Task: estimate the LDA result for a neutral cesium-site vacancy in paraelectric cesium dihydrogen phosphate (32-atom cell, from the pure elements).
Answer: formation energy 6.56 eV

Task: estimate the r2SCAN result for the AlBN$_{2}$ (11$\bar{2}$0) surface (R3m) (14.2 Å film) (remark: doubtful: the cells may differ in a second way, such as a distortion that only some of them made, so their differences needn't come from the stated change).
Answer: surface energy 0.71 J/m2

Q: What does PBEsol give for a substitutional silver impurity at the zinc site in ordered Mg$_{0.5}$Zn$_{0.5}$O (P3m1) (under +3% of biaxial strain in the (0001) plane, 1 in 9)?
A: The length of lattice vector a is 3.365 Å, the lattice constant c is 4.892 Å, the mean dopant-site bond length (CN = 4) is 2.198 Å and the atomic volume change ΔΩ/Ω$_{0}$ is -0.197 %.

Q: What does revPBE give for TaNb5N6 (R32) (remark: doubtful: it includes the strain energy of another functional's geometry)?
A: The formation energy is -1.01 eV per atom.

Task: estimate the PBE+D3 result for the GeN$_{2}$OSi (010) surface (Cm) (4.5 Å film) (remark: doubtful: it includes the strain energy of another functional's geometry).
Answer: surface energy 2.09 J/m2

Task: estimate the PET-MAD-S 1.6 (machine-learned potential) result for the (110) surface of ZrSnSe4 (Imma) (10.9 Å film).
Answer: surface energy 0.37 J/m2

Task: estimate the PBE result for bismuth antimonate (Cmmm) (remark: doubtful).
Answer: mean high-frequency relative permittivity 6.430 and long-wavelength refractive index n$_{∞}$ averaged over polarisation directions 2.536

Q: What does PET-OMat-S (machine-learned potential) give for ordered ScAuSn$_{0.5}$Ge$_{0.5}$ (P$\bar{4}$m2)?
A: The volume per atom is 21.9 Å³ per atom.